Computed values

Crystal & Symmetry & System & Functional & Remark & Result & experiment \\
\hline
27R-silicon carbide & - & +0.5% biaxial strain in the (0001) plane & GFN1-xTB (tight binding) & - & hole conductivity effective mass (directional harmonic mean) 0.926 m₀ & unstrained SiC (6H, P63mc): hole mass = 1 m_e (single overall value) \\
Sc2AlN3 & C2/m & - & r2SCAN meta-GGA & - & hole conductivity effective mass (directional harmonic mean) 0.354 m₀ & - \\
ordered Zr0.25Ti0.75O2 & Cmmm, No. 65 & +1.5% shear strain between [100] and [010] & RPBE & - & hole conductivity effective mass (directional harmonic mean) 2.870 m₀; E(ε) − E(0) 0.233 meV/atom; shear stress τ 0.587 GPa & - \\
Cd6Se5Te & R3, No. 146 & +3% uniaxial strain along [0001], other dimensions held & DFT (PBEsol) & - & hole conductivity effective mass (directional harmonic mean) 0.134 m₀; E(ε) − E(0) 5.870 meV/atom; longitudinal stress in uniaxial tension (+) or compression (−) 2.338 GPa & - \\
KTlAl2F8 & Cmmm, No. 65 & +2% biaxial strain in the (001) plane, other dimensions held & revPBE & - & hole conductivity effective mass (directional harmonic mean) 1.465 m₀ & - \\
zinc metasilicate & Ibam, No. 72 & +2.4% uniaxial strain along [001] & DFT (PBE) & - & hole conductivity effective mass (directional harmonic mean) 1.592 m₀; E(ε) − E(0) 4.436 meV/atom; longitudinal stress in uniaxial tension (+) or compression (−) 4.180 GPa & - \\
ordered VS0.5Se1.5 & - & 2D form & r2SCAN meta-GGA & doubtful & hole conductivity effective mass (directional harmonic mean) 0.820 m₀ & - \\
ordered Cd0.75Zn0.25S0.75Se0.25 & Pm, No. 6 & +0.75% uniaxial strain along [010] & GLLB-SC & - & hole conductivity effective mass (directional harmonic mean) 0.385 m₀ & - \\